{"compound": "orthorhombic titanium silicide (TiSi2)", "space_group": "Cmcm, no. 63", "system": "Mo solute, Δμ_i ≤ 0 and vacancy E_f ≥ 0 as the only bounds on the rich limits, no limits from other compounds", "method": "optB86b-vdW on r2SCAN geometries", "remark": "not checked against measurements", "equilibrium activation energy of diffusion as an interstitial, from its most stable site (Ti-rich) [eV]": 5.25, "equilibrium activation energy of diffusion as an interstitial, from its most stable site (Si-rich) [eV]": 6.14}